| compound | symmetry | system | theory | remark | result |
|---|---|---|---|---|---|
| AgScP<sub>2</sub>Se<sub>6</sub> | No. 163 | - | r²SCAN+rVV10 | - | rms vibrational amplitude of silver in the c direction at 298 K 0.267 Å; rms displacement of Ag perpendicular to c at 298 K 0.250 Å; rms vibrational amplitude of scandium in the c direction at 298 K 0.133 Å; rms displacement of Sc perpendicular to c at 298 K 0.105 Å; rms vibrational amplitude of phosphorus in the c direction at 298 K 0.114 Å; rms displacement of P perpendicular to c at 298 K 0.100 Å |
| TlHoSe2 | R-3m | - | r²SCAN and r²SCAN+rVV10 | - | static dielectric constant ε<sub>0</sub> 21.0 |
| Bi2Te2S | P21/m | holes | r²SCAN+SOC | The undoped crystal's own electrons and holes change the coefficient by 10 μV/K or more up to 10¹⁹ per cm³ at 300 K, up to 10²⁰ at 600 K and up to 10²¹ at 900 K, and the second set's often at heavier doping and lower temperature too. Those values, of which some even have their sign reversed, hang on the gap, and on giving electrons and holes the same relaxation time. r2SCAN usually makes a gap too narrow. HSE06 gives these bands a gap of 0.18 eV | (S²σ/τ)_max at T = 300 K 17 ×10¹⁰ W/(m K² s); (S²σ/τ)_max at T = 600 K 24 ×10¹⁰ W/(m K² s); (S²σ/τ)_max at T = 900 K 25 ×10¹⁰ W/(m K² s) |
| trigonal LaSnSbO₆ | P312 | - | r²SCAN | - | vibrational contribution to the free energy at 50 K 66 meV/atom; vibrational contribution to the free energy at 100 K 65 meV/atom; vibrational contribution to the free energy at 200 K 55 meV/atom; vibrational contribution to the free energy at 298 K 38 meV/atom; vibrational contribution to the free energy at 600 K -50 meV/atom; vibrational contribution to the free energy at 1000 K -221 meV/atom |
| xenotime yttrium phosphate | - | - | r²SCAN | - | Δa/a (%) per 1% ΔV/V 0.42; % change in c per 1% change in cell volume 0.16 |
| ZrAl3-type Pd<sub>3</sub>In | No. 139 | at 600 K | r²SCAN | - | third- to second-order force ratio F<sub>3</sub>/F<sub>2</sub> in percent at classical thermal displacements 27; four-phonon percentage of the total scattering rate of heat-carrying phonons 20; percentage contribution of tunneling to thermal conductivity 20 |
| Sb2AsS2 | C2/m | holes | r²SCAN+SOC | The undoped crystal's own electrons and holes change the coefficient by 10 μV/K or more up to 10¹⁸ per cm³ at 600 K and up to 10¹⁹ at 900 K, and the second set's often at heavier doping and lower temperature too. Those values, of which some even have their sign reversed, hang on the gap, and on giving electrons and holes the same relaxation time. r2SCAN usually makes a gap too narrow. HSE06 gives these bands a gap of 0.59 eV | (S²σ/τ)_max at T = 300 K 2.7 ×10¹⁰ W/(m K² s); (S²σ/τ)_max at T = 600 K 7.5 ×10¹⁰ W/(m K² s); (S²σ/τ)_max at T = 900 K 14 ×10¹⁰ W/(m K² s) |
| pyroxene SrCoGe<sub>2</sub>O<sub>6</sub> | - | - | r²SCAN+U and HSE06 | - | static dielectric constant ε<sub>0</sub> 9.5 |
| ScV3O9 | C2/c | - | r²SCAN | - | Raman shift Δν̃ of the most intense peak 1011 cm^-1; percent of the area under the Raman spectrum due to the strongest band 26; absolute Raman scattering efficiency of the strongest line 410 ×10⁻⁹ per cm per sr; spectrally integrated Raman efficiency (all bands) 1600 ×10⁻⁹ per cm per sr; ⟨ε<sub>∞</sub>⟩ 3.72 |
| TeSe | No. 1 | - | r²SCAN+SOC | The undoped crystal's own electrons and holes change the coefficient by 10 μV/K or more up to 10¹⁸ per cm³ at 600 K and up to 10¹⁹ at 900 K, and the second set's often at heavier doping and lower temperature too. Those values hang on the gap, and on giving electrons and holes the same relaxation time. r2SCAN usually makes a gap too narrow. HSE06 gives these bands a gap of 0.86 eV | ratio of electrical conductivity to relaxation time at 300 K without doping 4.9e-05 ×10¹⁸ per Ω m s; ratio of electrical conductivity to relaxation time at 600 K without doping 0.030 ×10¹⁸ per Ω m s; ratio of electrical conductivity to relaxation time at 900 K without doping 0.37 ×10¹⁸ per Ω m s |
| AuAlTe | No. 12 | p-type carriers | r²SCAN+SOC | The undoped crystal's own electrons and holes change the coefficient by 10 μV/K or more up to 10²⁰ per cm³ at 300 K, up to 10²⁰ at 600 K and up to 10²⁰ at 900 K, and the second set's often at heavier doping and lower temperature too. Those values, of which some even have their sign reversed, hang on the overlap, and on giving electrons and holes the same relaxation time. r2SCAN can close a real gap. HSE06 gives these bands no gap | thermoelectric power at 600 K and a carrier density of 1e+18 cm⁻³ -13 μV K⁻¹; thermoelectric power at 600 K and a carrier density of 1e+19 cm⁻³ -12 μV K⁻¹; thermoelectric power at 600 K and a carrier density of 1e+20 cm⁻³ -3 μV K⁻¹; thermoelectric power at 600 K and a carrier density of 1e+21 cm⁻³ 36 μV K⁻¹ |
| Cd2SeS | P-4m2 | - | r²SCAN+rVV10 | - | mean atomic volume 26.7 Å³ per atom |
| Lu<sub>6</sub>Si<sub>4</sub>O<sub>17</sub> | No. 13 | - | r²SCAN | - | Fröhlich coupling constant α for electrons 2.15; polaronic binding energy of a conduction electron 146 meV; polaronic electron mass 0.75 m_e; hole Fröhlich coupling constant 7.75; mean energy of the longitudinal polar phonons 66 meV |
| Cu<sub>2</sub>CdGeSe<sub>2</sub>S<sub>2</sub> | No. 5 | S(2p) photoemission peak, reference: 2H-TaS2, in space group 194 | r²SCAN | - | electron binding energy with the valence band edge E<sub>v</sub> taken as zero 162.21 eV; XPS chemical shift 1.40 eV; core-level binding energy shift due to initial-state effects 1.05 eV; final-state contribution to the core-level shift 0.35 eV |
| tantalum dioxide | No. 61 | at 300 K | r²SCAN | - | median phonon MFP for thermal transport 53 nm; median group speed of heat-conducting phonon modes 2.7 km s⁻¹; median τ<sub>ph</sub> (heat carriers) 17 ps |
| Ba3CaS4 | Cmmm | - | r²SCAN+rVV10 | - | mean atomic volume 30.2 Å³ per atom |